Relaxed structures from a DFT study of the aqueous cleavage of the Si-N bond of Si(OH)2F-NHSiH3 (a cluster model of silicon nitride) by H2PO4⁻; 3 further explicit waters

They can include metastable forms and fragments. Learned potentials proposed many of the starting structures.

The reactants' complex (1 F, 14 H, 1 N, 9 O, 1 P and 2 Si atoms, charge -1, singlet), relaxed in B3LYP-D4 in a continuum of water:
28
pbc="F F F"
O 0.305 2.318 0.668
Si 0.625 2.493 -0.911
O 1.935 1.7 -1.438
F 0.94 4.068 -1.09
N -0.707 2.078 -1.916
Si -0.587 1.482 -3.559
O 2.198 -0.702 -0.453
P 1.224 -1.191 0.585
O 1.935 -2.363 1.382
O 0.689 -0.128 1.528
O -0.018 -1.933 -0.092
O -1.984 -0.243 -0.584
O 0.422 -3.346 3.304
O -0.998 -1.025 3.435
H 0.417 1.392 1.045
H 2.079 0.765 -1.086
H -1.56 2.617 -1.737
H -1.967 1.378 -4.087
H 0.206 2.378 -4.439
H 0.053 0.146 -3.554
H 1.368 -2.776 2.108
H -0.783 -1.316 -0.303
H -1.574 0.537 -1.022
H -2.642 -0.571 -1.216
H -0.175 -2.565 3.441
H -0.156 -4.057 2.985
H -0.846 -0.522 4.249
H -0.4 -0.612 2.757

The products' complex (1 F, 14 H, 1 N, 9 O, 1 P and 2 Si atoms, charge -1, singlet), relaxed in B3LYP-D4 in a continuum of water:
28
pbc="F F F"
O -0.619 -1.988 0.774
Si 0.917 -1.543 0.529
O 1.624 -2.205 -0.761
F 1.713 -2.079 1.813
N -2.245 0.818 1.769
Si -1.776 0.04 3.272
O 1.1 0.085 0.547
P 0.637 1.377 -0.31
O 1.857 2.171 -0.659
O -0.213 0.872 -1.455
O -0.223 2.205 0.725
O -2.254 -0.801 -0.96
O 1.452 -0.76 -2.96
O 3.53 0.993 -2.454
H -1.301 -1.654 0.125
H -1.025 1.696 1.13
H -3.044 1.449 1.863
H -0.319 -0.21 3.275
H -2.485 -1.243 3.507
H -2.11 0.993 4.358
H 1.599 -1.71 -1.638
H -2.446 0.185 0.99
H -2.49 -1.305 -1.754
H -1.566 -0.142 -1.248
H 0.751 -0.167 -2.6
H 2.258 -0.192 -2.917
H 3.721 1.634 -3.155
H 2.957 1.481 -1.807

An intermediate (1 F, 14 H, 1 N, 9 O, 1 P and 2 Si atoms, charge -1, singlet), relaxed in B3LYP-D4 in a continuum of water:
28
pbc="F F F"
O -0.534 0.706 1.881
Si 0.52 1.355 0.741
O 2.17 1.217 1.085
F 0.45 2.882 1.529
N -0.065 2.038 -0.735
Si -0.336 1.262 -2.25
O 0.649 -0.248 -0.162
P 0.498 -1.745 0.175
O 1.881 -2.444 -0.109
O -0.022 -1.955 1.565
O -0.403 -2.425 -0.922
O 3.781 -0.905 0.764
O -2.92 -1.877 -0.602
O -3.066 0.483 0.756
H -0.468 -0.274 1.955
H 2.516 1.96 1.601
H -0.26 3.037 -0.709
H 0.882 0.676 -2.868
H -1.376 0.205 -2.218
H -0.824 2.323 -3.176
H 2.673 -1.908 0.241
H 3.233 -0.089 0.921
H -2.983 -1.005 -0.129
H 4.104 -1.17 1.64
H -3.353 -1.733 -1.458
H -1.395 -2.219 -0.818
H -2.188 0.639 1.18
H -3.166 1.213 0.126
